Simulation summary

Sb2Te3, sheet, +3% biaxial strain in its plane by MACE-MPA-0+D3(BJ) (machine-learned potential) => energy difference ΔE with respect to the unstrained lattice 11.10 meV per atom, average in-plane stress σ$_{2D}$ (+ tensile, − compressive) 1.788 N/m
VSnTiSe6 (P3m1) by rev-vdW-DF2 => magnetization M 0.12 Bohr magnetons per atom
Al$_2$GaScO$_6$ (#155), 75% unlike-species pairs, R32 ordering by DFT (PBEsol) => formation energy from the elements -2.92 eV/atom
In4Al2As5Sb (Cm) by PET-MAD-S 1.6 (machine-learned potential) => atomic volume 27.5 Å^3/atom
BiAs5Se2Te7, sheet, on the lattice of BiSb5Se2Te7 by BLYP => ionization potential 4.99 eV
AlBN$_2$ (#160), under an applied pressure of 5 GPa by DFT (PBEsol) => atomic volume 8.0 Å^3/atom
In3Al3N4P2 (P3m1) by PET-OMAD-S (machine-learned potential) => Hill-averaged shear modulus G$_H$ 42.74 GPa, aggregate Young's modulus Y (VRH) 114.1 GPa, single-crystal elastic constant C11 167.2 GPa, single-crystal elastic constant C12 87.65 GPa, single-crystal elastic constant C13 79.42 GPa, single-crystal elastic constant C33 214.8 GPa
FeSe2 (Pa-3) by PBE+D3(BJ) => volumetric mass density 7.613 g/cm³, average distance from each atom to its closest neighbor 2.368 angstrom, length of lattice vector a 5.714 angstrom, minimum Fe–neighbor distance d$_{min}$ 2.368 angstrom [measured: density 7.34 g/cm³ (dzharkenite, pyrite type, from X-ray cell), a = 5.783 Å (dzharkenite, pyrite type)]